Simulation summary

compound & space group & case & method & result \\
\hline
PdZrSb$_2$ & - & film, in (100) orientation,, about 8 Å thick (on the ordered crystal's own axes), with Sn for the outermost Sb & HSE06 & computed band gap 0.00 eV \\
Sr$_2$LaTe$_3$ & P$\bar{3}$m1 & (10$\bar{1}$0)-oriented surface, 11.9 Å film & r2SCAN & density of states within about 0.2 eV of the Fermi level 0.525 states/eV per atom \\